Computed values

[a photovoltaic cell's simulation (drift-diffusion, with G0W0's gap and AMSET on r²SCAN's bands)] β-lead(II) oxide, light: 450, lifetime: 1, gap: G0W0, bands: semilocal: cell efficiency under the laser at 450 nm = 0.00 %
[a photovoltaic cell's simulation (drift-diffusion, with HSE06's gap and AMSET on r²SCAN's bands)] Ca2MgZnAs2Cl2 (P3m1, #156), light: 450, lifetime: 1, gap: HSE06, bands: semilocal: cell efficiency under the laser at 450 nm = 51.4 %, open-circuit voltage under the laser at 450 nm = 1.65 V, short-circuit current per watt under the laser at 450 nm = 358 mA/W, fill factor under the laser at 450 nm = 87 %
[a photovoltaic cell's simulation (drift-diffusion, with HSE06's gap and AMSET on r²SCAN's bands)] SiTeS (Cc, #9), light: 450, lifetime: 1, gap: HSE06, bands: semilocal: cell efficiency under the laser at 450 nm = 35.6 %, open-circuit voltage under the laser at 450 nm = 1.81 V, short-circuit current per watt under the laser at 450 nm = 282 mA/W, fill factor under the laser at 450 nm = 70 %